First-principles data

r²SCAN gives Sc4Ni3Pb4 [R3] a density of 7.94 g/cm3, an energy of cohesion of 3.95 eV/atom and an electronic DOS g(EF) of 0.61 per eV per atom.
r²SCAN gives Mn2VGa [Fm-3m, #225] a density of 6.91 g/cm3, a formation energy with respect to competing phases of -42 meV atom⁻¹, an energy of cohesion of 3.80 eV/atom and an electronic DOS g(EF) of 0.49 per eV per atom.
r²SCAN predicts that cubic antiperovskite Sr3PN has a density of 3.97 g/cm3, a formation energy with respect to competing phases of 63 meV atom⁻¹ and an energy of cohesion of 3.69 eV/atom.
r²SCAN gives Fe5Ga2Si [R-3m, #166] (NSP calculation) a density of 8.54 g/cm3, an energy of cohesion of 3.93 eV/atom and an electronic DOS g(EF) of 1.784 per eV per atom.